{"compound": "Mo3Cr5", "space_group": "P4/mmm", "method": "PET-OMat-S (machine-learned potential)", "V/N [Å^3/atom]": 13.2}
{"compound": "Sr2Ag2AsPO8", "space_group": "Amm2", "method": "r²SCAN", "V/N [Å^3/atom]": 14.6}
{"compound": "HfZrPtTe4S2", "space_group": "Cm", "method": "rVV10", "V/N [Å^3/atom]": 28.1}
{"compound": "lead magnesium selenide (PbMg4Se5)", "space_group": "Imm2", "method": "DFT-LDA", "V/N [Å^3/atom]": 27.8}